HSE12 run on ScMnFeCoC (space group #47) (remark: doubtful: it includes the strain energy of another functional's geometry) finished: energy of mixing from ScMnCo2C and ScMnFe2C in the P4/mmm structure = 53.27 meV/atom